Simulation summary

At the GGA-PBEsol level, the AlSiP3 (001) surface [No. 62] (9.1 Å film) shows an E_vac − E_CBM of 4.92 eV.

At the GGA-PBEsol level, the ordered In0.4Ga0.2Al0.4As (010) surface [No. 44] (8.3 Å film) shows an E_vac − E_CBM of 4.11 eV.

According to r²SCAN, the (11-20) surface of CdGaSbTe [R3m] (4.4 Å film) has an E_vac − E_CBM of 3.56 eV.

At the GGA-PBEsol level, the ordered Ga0.4Al0.6As0.2Sb0.8 (010) surface [No. 8] (4.3 Å film) shows an E_vac − E_CBM of 3.77 eV.